Simulation summary

formula & symmetry & system & method & remark & result & experimental value \\
\hline
Co$_{5}$Si(1 1 0) slab & P4/mmm & 5.4 Å film & PBEsol+DMFT & - & largest lasting magnetic moment of any d shell in the paramagnetic regime 1.519 μ_B; largest instantaneous d-shell magnetic moment 1.845 μ_B; quasi-particle mass in units of the bare band mass 3.982 & - \\
Ti$_{3}$Ir$_{2}$CuGaAl$_{2}$ & Amm2 & - & r2SCAN+SOC & - & atomic volume 14.8 Å³/atom & - \\
Nb$_{4}$NiInC$_{2}$ & P$\bar{6}$m2 & - & MACE-MPA-0 (machine-learned potential) & - & C$_{44}$ 48.61 GPa; ν$_{VRH}$ 0.344; v$_{L}$ (polycrystal) 5.527 km/s; transverse sound velocity v$_{t}$ of the polycrystalline aggregate 2.698 km/s; Debye temperature derived from elastic moduli 366.6 K & - \\
YMo$_{2}$W$_{2}$Cu$_{3}$O$_{12}$ & C2/m & - & EV93 & doubtful: differences from other cells or methods may come from unequal k-meshes, smearings or other settings & largest local magnetic moment (spin contribution) 1.933 μ_B & - \\
beta-RbCrCl$_{3}$(1 1 0) slab & C2/m & 12.0 Å film & PET-OMat-S (machine-learned potential) & not the ground state & specific surface energy 0.05 J/m^2 & - \\
Cs3RbCu2As2 & Pm & K substituting for Rb, 1 in 4 & MACE-MPA-0 (machine-learned potential) & - & substitution energy E$_{sub}$ -0.02 eV & - \\
Ta$_{3}$Pd(1 0 0) slab & Cmmm & 3.4 Å film & r2SCAN+SOC & - & average DOS within approximately ±0.2 eV of the Fermi level 1.191 states/eV per atom & - \\
ScTi$_{7}$Ni$_{4}$ & Cm & close pair & SG4 & - & average DOS within approximately ±0.4 eV of the Fermi level 1.367 states/eV per atom & - \\
BaZrO$_{3}$(10$\bar{1}$0) slab & R$\bar{3}$c & 5.1 Å film & r²SCAN & - & conduction band minimum below the vacuum level 1.07 eV & - \\
ordered Sr$_{3}$In$_{0.5}$Al$_{0.5}$ & I4/mmm & - & r²SCAN & - & atomic volume 44.0 Å³/atom & - \\
6H-BaFeO$_{3}$ & P6$_{3}$/mmc & Ta substituting for Fe (Ta$_\text{Fe}$) (site 2 of 2), 1 in 6 & HSE & - & substitution energy E$_{sub}$ -8.02 eV & - \\
Nb$_{2}$V$_{3}$Al & R$\bar{3}$m & Mo substituting for vanadium (Mo$_\text{V}$), 1 in 12 & HSE & - & average DOS within approximately ±0.4 eV of the Fermi level 0.744 states/eV per atom & - \\
Sc$_{2}$GaAl$_{5}$N$_{8}$ & Cm & neutral vacant Al site (Va$_\text{Al}$) (site 4 of 4), 64-atom cell, from the pure elements & GGA-PBEsol & - & formation enthalpy 9.10 eV & - \\
TaNb$_{2}$Ru$_{5}$(1 0 0) slab & Pbam & 13.5 Å film & HSE & - & average DOS within approximately ±0.2 eV of the Fermi level 0.332 states/eV per atom & - \\
TaTcIrAl(1 1 0) slab & F$\bar{4}$3m & 10.9 Å film & r²SCAN & - & average DOS within approximately ±0.2 eV of the Fermi level 0.434 states/eV per atom & - \\
AuGaGeSe$_{4}$ & C2 & - & HSE & - & orientationally averaged effective hole mass (harmonic average) 0.303 m₀ & - \\
chalcopyrite CdSiAs$_{2}$ & - & Nb substituting for Si (Nb$_\text{Si}$), 1 in 8 & HSE & - & calculated HOMO-LUMO energy gap ΔE$_{HL}$ 0.840 eV & - \\
Al$_{2}$WO$_{6}$ & P4$_{2}$/mnm & Mo substituting for W (Mo$_\text{W}$), 1 in 4 & LAK & doubtful: it includes the strain energy of another functional's geometry & substitution energy E$_{sub}$ 1.06 eV & - \\
hexagonal WSi2 & P6222 & Br substituting for Si, 1 in 18 & PET-OMat-S (machine-learned potential) & - & substitution energy E$_{sub}$ 4.70 eV & - \\
HgSe & Pnma & - & HSE06+D3(BJ) & - & calculated energy band gap 1.79 eV & HgSe (F-43m): band gap 0.0 eV (zero-gap material) \\
TiTaCu(1 0 0) slab & P4/nmm & 6.4 Å film & HSEsol & - & electron work function 3.63 eV & - \\
Ir5CoAl4 & - & (110) film, about 8 Å thick, with Cu for the outermost Co & HSE & - & electron work function 5.04 eV & - \\
In$_{3}$Se$_{2}$S$_{2}$ & R3m & neutral vacant S site (Va$_\text{S}$) (site 1 of 2), 28-atom cell, from the pure elements & LDA & doubtful: it includes the strain energy of another functional's geometry & formation enthalpy 1.75 eV & - \\
Y$_{3}$PSbAs & C2/m & - & BEEF-vdW & doubtful: it includes the strain energy of another functional's geometry & formation energy from the elements -1.40 eV per atom & - \\